Calculated properties

amorphous Ga-Zn mixed oxide with a molar Ga-to-Zn ratio of 1:1, Ga atom (neighbours O at 1.83, 1.87, 1.88 and 2.03 Å; nearest metal Zn at 2.89 Å; 2.4 Å from the defect) at interstitial H (charge +1; as a hydroxyl; nearest metals Ga at 2.4 Å, Ga at 2.4 Å, Zn at 2.5 Å, Zn at 2.6 Å and Zn at 2.9 Å)
functional: HSE06 on r2SCAN geometries
remark: such values missed their lab check; a learned potential made the glass
nuclear quadrupole coupling constant C_Q of ⁷¹Ga: 29.0 MHz
EFG asymmetry parameter η: 0.88

gas-phase abstraction from AlH(CH₃)₂ by atomic bromine to form AlH(CH₂)(CH₃) and HBr
functional: PBE0-D3(BJ)//ωB97X-D3(BJ)
298 K reaction enthalpy: 41.5 kJ mol⁻¹

otherwise H-covered 4H-SiC(11-20), band of the bend of SiH bonded to three C (6 modes per cell) beside the reacting site before the step SiH4(g) → SiH3* + H* (at two bonded surface atoms (bare Si and bare C)), 1.1 nm² cell
functional: r2SCAN+rVV10
remark: less sure, as it couples to atoms that were held
harmonic band position averaged over modes with intensities as weights: 803 1/cm
harmonic vibrational frequency upon H-to-D isotopic substitution: 601 1/cm

Hf₀.₂₅Zr₀.₇₅O₂:Y (Pca2₁, 12.5% cation-site substitution, 3.12% of O sites vacant for charge balance), stress-free, one quasi-random Zr21Hf7Y4O62 cell, uniform polarization reversal with the polar and spacer layers swapping roles
functional: HSE06 on r2SCAN+rVV10 geometries
remark: not checked against measurements; a more distorted form of the stress-free polar phase is lower
ΔE_sw (switching barrier): 29.3 meV per formula unit

magnesium at the (110) twist boundary (Σ3) of bcc molybdenum, substituting for Mo, 4.75 solute atoms per nm²
functional: PBEsol + Landauer transport
remark: the same calculation in r2SCAN missed its lab check on pure metals' clean boundaries; the solute hardly binds there; the solute's site lies off the boundary plane; may not be converged
solute contribution to the specific grain boundary resistance: 0.405 fΩ m²
specific resistance: 1.15 fΩ m²
electron reflection coefficient R (mean): 57.9 %
Landauer–Büttiker conductance per unit area: 0.5048 ×10¹⁵ S/m²

interstitial H in the near-interface region of the SiO₂/GaN(1-100) system, 1.3 Å into the GaN from interface 2, bonded to 1 N at charge +1, bonded to 3 Ga at charge -1, Fermi level at the VBM of GaN, against H2 molecules
functional: HISS
remark: one site in one model; the H stays a proton, with its electrons on the stack's own atoms; not checked against measurements
formation energy of the defect with charge q = 0: 2.09 eV

SiO₂/Si(110), added F atom (bonded to 1 Si at 1.57 Å; 4.8 Å into the amorphous SiO2 from the interface) at a Si dangling bond (backed by three O) with added F (charge 0; 4.6 Å into the amorphous SiO2 from the interface) in a stack
functional: DFT-HSE06
remark: one small model of the interface
ground-state F partial charge from intrinsic atomic orbitals: -0.54 e

gaseous Te(NMe2)(OH), name: (dimethylamido)(hydroxo)tellurium
functional: G0W0@ωB97X-D3(BJ)//ωB97X-D3(BJ)
remark: not checked against measurements
ionisation energy of occupied level 2, counted from the highest, degenerate levels grouped: 9.1 eV
ionisation energy of occupied level 3, counted from the highest, degenerate levels grouped: 11.0 eV
ionisation energy of occupied level 4, counted from the highest, degenerate levels grouped: 12.3 eV
ionisation energy of occupied level 5, counted from the highest, degenerate levels grouped: 12.9 eV
ionisation energy of occupied level 6, counted from the highest, degenerate levels grouped: 13.4 eV
ionisation energy of occupied level 7, counted from the highest, degenerate levels grouped: 14.1 eV

polar orthorhombic (Pca21) ZrO2 with Ce on 12.5% of the cation sites, (111) film at 0% biaxial strain, one quasi-random Zr28Ce4O64 cell, uniform polarization reversal with the polar and spacer layers swapping roles
functional: r2SCAN+rVV10
remark: not checked against measurements
ΔE_sw (switching barrier): 24.6 meV per formula unit
ΔE between final and initial polarization states, E_final − E_initial, with dopants kept on their original sites: 5.1 meV per formula unit
spontaneous polarisation along c, taken as half the switched charge: 47.3 μC cm⁻²
spontaneous polarization in the film thickness direction: 27.5 μC cm⁻²

sapphire (Al₂O₃), Y_Al–N_O complex, charge 0, spin 1/2, about C1 symmetry, nucleus: Al with 5 O at 1.83 to 1.99 Å and 1 N at 1.92 Å, 1.92 Å from the atom with the most spin
functional: r2SCAN on HSE06 geometries
spin density integrated over the atom's Voronoi cell: -0.001 electrons

cleavage of the Ge–Ge bond in the Ge cluster model GeH₂(GeH₃)-GeH₃ by aqueous HF₂⁻, 2 further explicit waters, etchant at 1 mol/L, direct path with no adduct
functional: r2SCAN-D4/SMD//B3LYP-D4
remark: this method missed its lab check; the change with temperature is unreliable; a lower path may exist; ωB97M-V's barriers for Ge and SiGe are far above those from measured etch rates
base-10 logarithm of the per-bond Eyring rate in s⁻¹ at 80 °C and an etchant concentration of 1 mol L⁻¹: -10.6

the reaction Ru(EtCp)(dmpd)* → Ru(dmpd)* + (EtCp)* on Ru(10-15) precovered with 5.9 NH per nm², 1.69 nm² cell, dmpd: 2,4-dimethylpentadienyl
functional: harmonic transition-state theory on optB88-vdW//rev-vdW-DF2
remark: the same calculation in rev-vdW-DF2 missed its lab check on clean surfaces' barriers; the layer rearranges into a higher form than its reference, and a lower one may exist; the barrier may be far too high, as the path may not begin at the reactant's lowest pose; the saddle has no imaginary mode on a rigid slab; the search may have missed a lower arrangement of the layer; may be too fast, as any rise to the separated fragments isn't counted
log10 k_f(200 °C) in s⁻¹: 8.2
log10 k_f(300 °C) in s⁻¹: 9.1
log10 k_f(400 °C) in s⁻¹: 9.7

amorphous phase of Ta₃N₅, reaction Ta-N + NH3 → Ta-NH2 + H-N of one molecule with one Ta-N bond, at one 2.06 Å bond picked as typical, with the attacked Ta bonded to 5 N, and the leaving N to 4 Ta at angles of 100°, 112° and 134° to the bond
functional: transition-state theory on r2SCAN+rVV10
remark: not checked against measurements; a learned potential made the glass; other bonds change too; the search is unsure in glasses with a metal; includes the molecule's move from another atom, where it may react more easily; the attacked bond doesn't fully break; no tunnelling or back reaction
base-10 logarithm of the unimolecular rate constant in s⁻¹ for reaction of the pre-reactive complex at 400 °C: 2.2
base-10 logarithm of the unimolecular rate constant in s⁻¹ for reaction of the pre-reactive complex at 900 °C: 6.9

Mo on the Ru site at the coincidence interface between RuAl(110) and Ta-terminated TaN(0001) in the WC structure, one solute atom per 1.51 nm², matched at 6:10 surface cells, rotated by 24.7°, TaN strained by 1.6% and -0.5%
functional: RPBE
remark: the same calculation in r2SCAN missed its lab check; an idealized interface, with no sites tried inside the TaN; the conductor would break within itself first
free-surface minus interface segregation energy per solute atom (Rice-Wang, negative = embrittling), with the solute on the TaN fracture surface: 0.31 eV

product complex of the gas-phase protolysis Pt(CH3)3Cp + HI → Pt(CH3)3I + CpH, singlet
functional: PW6B95-D3(BJ)//ωB97X-D3(BJ)
remark: not checked against measurements
ΔH(298 K) relative to separated reactants: -51.7 kJ mol⁻¹

As vacancy with added S near the Al₂O₃/As-terminated In₀.₅Ga₀.₅As(001) interface, 1.1 Å into the In0.5Ga0.5As from interface 1, the upper As-terminated (001) face of In0.5Ga0.5As against Al2O3
functional: TASK
remark: one site in one model; shallow levels aren't counted
thermodynamically stable charge state for all Fermi levels in the In₀.₅Ga₀.₅As gap: 1 e

interstitial carbon near the 4H-SiC(1-100)/SiO₂ interface, 5.1 Å into the amorphous SiO2 from interface 2, bonded to 1 O + 1 Si at charge +2, bonded to 1 O + 2 Si at charge -2
functional: DFT-HSE06
remark: one site in one model; a metastable level; includes a wider rearrangement of the stack; this method missed its lab check
position of the +1/0 charge transition level relative to the valence-band maximum of 4H-SiC: 1.09 eV
(+1/0) level below E_C of 4H-SiC: 2.05 eV
E_t − E_v (+1/0), a-SiO₂: 3.45 eV
depth of the (+1/0) defect level below the conduction band edge of amorphous SiO₂: 4.02 eV

hexagonal C1 W1 [P-6m2, No. 187], Cd in solid solution, rich limits set by the pure elements or spontaneous vacancies, ignoring other compounds
functional: PBEsol on r2SCAN geometries
remark: the same calculation in r2SCAN missed its lab check; this route is in doubt
equilibrium activation energy Q for diffusion via C vacancies in the W-rich limit, measured from its lowest-energy site: 8.98 eV
equilibrium E_a for C-vacancy-assisted diffusion from the ground-state site, C-rich: 10.46 eV

interstitial H near the interface of amorphous HfO2 on monolayer WS2, 4.3 Å into the amorphous HfO2 from interface 1, bonded to 1 Hf + 1 O at charge +1, bonded to 2 Hf at charge -1
functional: HSE06+D3(BJ)
remark: one site in one model; one charge is only metastable; its depth differs with its charge; this method missed its lab check
E_t − E_V (+1/-1, ML WS₂): 2.36 eV
E_CBM(monolayer WS₂) − ε(+1/-1): -0.29 eV
E_t − E_v (+1/-1), a-HfO₂: 3.65 eV
depth of the (+1/-1) defect level below the conduction band edge of amorphous HfO₂: 1.91 eV

aqueous-phase reaction Si(OSiH₃)₂F-OSiH₃ + H2O (+ CH3COOH) breaking the Si-O bond (cluster model of SiO₂), 3 further explicit waters, etchant at 1 mol/L, associative path
functional: ωB97M-V/C-PCM//B3LYP-D4
remark: this method missed its lab check
G(reactant complex) − G(separated reactants) at 25 °C: 40.4 kJ mol⁻¹
ΔG‡(TS1) vs. separated reactants (Si–O formation, 25 °C): 57.7 kJ mol⁻¹
ΔG(INT) vs. separated reactants (adduct, 25 °C): 49.8 kJ mol⁻¹
G(TS2) − ΣG(isolated reactants) for Si–O bond breaking with 2 H transfers at 25 °C: 75.9 kJ mol⁻¹
free energy of the product complex with respect to the isolated reactants at 25 °C: 42.3 kJ mol⁻¹

c-BN, Ti_B center, in its lowest form at each charge
functional: DD-r2SCAN
remark: not checked against measurements
relaxation volume in charge state +1 with the Fermi level at the valence band maximum: 11.3 Å^3
relaxation volume for q = +1, E_F at the CBM: 11.9 Å^3
sensitivity of the defect formation energy to biaxial tensile strain in the (001) plane, charge state +1, electron chemical potential at the VBM: -453 meV/%
formation energy change per unit tensile strain under [110] uniaxial stress, q = +1, E_F at the valence band maximum: -228 meV/%

a-In–Ga–Zn–O with cation ratio In:Ga:Zn = 2:1:3, O atom (bonded to 1 In and 3 Zn; 3.05 Å from the defect) at an O vacancy (charge +2; the missing O was bonded to 2 In and 2 Zn; nearest metals Zn at 2.1 Å, In at 2.3 Å, In at 2.3 Å, Zn at 2.4 Å and Zn at 3.5 Å)
functional: LAK on r2SCAN geometries
remark: such values missed their lab check; a learned potential made the glass
¹⁷O quadrupolar coupling constant C_Q: -2.29 MHz

the reaction Ti(N(CH3)2)3(Cp)* → Ti(N(CH3)2)3* + (Cp)* on Si-terminated C54-TiSi2(111) precovered with 2.8 (Cp) per nm², 1.82 nm² cell
functional: harmonic transition-state theory on RPBE//rev-vdW-DF2
remark: may be too fast, as any rise to the separated fragments isn't counted
decadic logarithm of the reactive sticking coefficient at 300 °C in the absence of blocking by the layer: -47.5

reaction Al(Me-amd)(CH3)* → Al(CH3)* + Me-amd* on Al/Cu-terminated η2-CuAl(001) (axes b < c < a), Me-amd: N,N'-dimethylacetamidinate
functional: harmonic transition-state theory on optB88-vdW//rev-vdW-DF2
remark: the same calculation in rev-vdW-DF2 missed its lab check on barriers; the saddle has no imaginary mode on a rigid slab
log10 k_f(200 °C) in s⁻¹: 2.4
log10 k_f(300 °C) in s⁻¹: 4.4
log10 k_f(400 °C) in s⁻¹: 5.8
log10 of the backward rate constant in site⁻¹ s⁻¹ at 300 °C and unit coverages: 7.2